Calculated properties

formula	space group	system	theory	remark	result
bare Mo(110)	-	reaction Mo(CO)6 → Mo(CO)5* + CO* at a full inhibitor layer of hexafluoroacetylacetone (enol) (bound by Hhfac → C5HO2F6* + ½ H2; 2.6 per nm²), less one molecule per cell,, 1.54 nm² cell	optB88-vdW//r2SCAN+rVV10	not checked against measurements	energy change of reaction from isolated reactants to adsorbed products -2.76 eV
polar Pca2₁ Hf$_{0.5}$Zr$_{0.5}$O$_2$ containing Sr on 6.25% of cation sites together with compensating O-site vacancies on 3.12% of O sites	-	stress-free, one quasi-random Hf15Zr15Sr2O62 cell, uniform polarization reversal with oxygen crossing the cation planes, through Pbcm	HSE06 on r2SCAN+rVV10 geometries	not checked against measurements	switching barrier E$_b$ 153.6 meV per formula unit
Ru$_2$Al$_3$ intermetallic	I4/mmm, tetragonal	F$_{\mathrm{i}}$	DFT-PBEsol	not checked against measurements	defect formation energy relative to the lowest-energy F site at the Ru-rich limit where a native defect becomes spontaneous 0.09 eV; defect formation energy relative to the lowest-energy F site at the Al-rich limit where a native defect becomes spontaneous 1.99 eV; ΔE$_f$ relative to the most stable F site (midpoint chemical potentials) 0.90 eV
elementary reaction Ta(CH$_3$C(CH$_2$)CH$_3$)(CH$_3$)$_3$Cl* → Ta(CH$_3$)$_3$Cl* + CH$_3$C(CH$_2$)CH$_3$* on the Al termination of Al$_3$Ta(110)	-	-	rev-vdW-DF2	this method missed its lab check	E$_a$ from the adsorbed reactant 0.30 eV